| Crystal | System | Functional | Remark | Shortest bond length Si-Ge [Å] | Longest bond length Si-Ge [Å] | Bond length Si-O (to the adsorbate) [Å] |
|---|---|---|---|---|---|---|
| buckled-dimer Si$_{0.5}$Ge$_{0.5}$(100)p(2×2) surface without adsorbates | surface Si atom (bonded to 3 Ge, and to O of the adsorbate; 4.4 Å below the adsorbate-free surface's top heavy atom) beside reacted O3 (split into 3 × O (on Si)), surface concentration Γ = 0.82 nm⁻² | r2SCAN+rVV10 | one random arrangement of the alloy; other products may be lower | 2.36 | 2.42 | 1.64 |